Simulation summary

Crystal & Space group & System & Method & Result \\
\hline
cubic Mn$_3$InC & Pm-3m, No. 221 & non-spin-polarized & r2SCAN meta-GGA & density of states N(E) averaged over approximately E$_F$ ± 0.4 eV 1.509 states/eV per atom \\
trigonal Mo$_5$TiN$_6$ & P-3m1, No. 164 & lattice parameters set to Hf$_5$TiN$_6$ values & DFT-LDA & density of states N(E) averaged over approximately E$_F$ ± 0.4 eV 0.793 states/eV per atom \\
monoclinic In$_8$N$_5$Sb$_3$ & Pm, No. 6 & - & DFT (PBE) & density of states N(E) averaged over approximately E$_F$ ± 0.4 eV 0.216 states/eV per atom \\
Ti3Ta3Al2C4 & P-3m1 & - & WC & density of states N(E) averaged over approximately E$_F$ ± 0.4 eV 0.290 states/eV per atom \\
rhombohedral Hf$_4$Zr$_3$N$_7$ & R-3m, No. 166 & +4.5% [0001]/[1-100] shear strain & r2SCAN meta-GGA & density of states N(E) averaged over approximately E$_F$ ± 0.4 eV 0.298 states/eV per atom; elastic strain energy 14.63 meV per atom; shear stress 8.801 GPa \\
monoclinic Ga$_6$PAs$_2$Sb$_3$ & Pm, No. 6 & lattice parameters set to In$_6$PAs$_2$Sb$_3$ values & RPBE & density of states N(E) averaged over approximately E$_F$ ± 0.4 eV 0.077 states/eV per atom \\
monoclinic Pt$_4$Ni$_4$Ge$_3$Sn$_5$ & Pm, No. 6 & - & DFT (PBE) & density of states N(E) averaged over approximately E$_F$ ± 0.4 eV 0.440 states/eV per atom \\
trigonal Ti$_3$ZrNb$_2$N$_6$ & P3m1, No. 156 & at 8 gigapascals & DFT (PBEsol) & density of states N(E) averaged over approximately E$_F$ ± 0.4 eV 0.417 states/eV per atom \\